Task: estimate the DFT (PBEsol) result for PdCd2 (I4/mcm).
Answer: elastic modulus C33 109.7 GPa, elastic modulus C44 33.97 GPa, largest normal-mode wavenumber at the simulation cell's Brillouin-zone center 218.4 cm⁻¹, Drude plasma energy ħω_p averaged over directions 5.704 eV, intraband plasma energy for polarisation parallel to the basal plane 6.382 eV and Drude plasma frequency for light polarized along c 4.019 eV